Calculated properties

Task: estimate the RPBE result for a Si DB backed by three Si atoms near the Si(001)/HfSiO4 interface (0.6 Å into the Si from interface 1, the upper (001) face of Si against HfSiO4, total charge 0, reaction: Si-H + HCl → Si-Cl + H2) (remark: one path at one site in one model; not checked against measurements).
Answer: barrier for the forward reaction 0.31 eV, E_a,rev 1.16 eV and reaction energy ΔE_r (E_FS − E_IS) -0.84 eV

Task: estimate the r²SCAN+rVV10 result for a regular Si-O bond near the interface of SiO2 on the polar faces of Al0.25Ga0.75N (1.6 Å into the amorphous SiO2 from interface 1, the metal face, (0001), of Al0.25Ga0.75N against SiO2, total charge 0, reaction: Si-O + HF → Si-F + H-O) (remark: one path at one site in one model; may include a change elsewhere in the stack; not checked against measurements).
Answer: barrier for the forward reaction 1.60 eV, E_a,rev 2.72 eV and reaction energy ΔE_r (E_FS − E_IS) -1.12 eV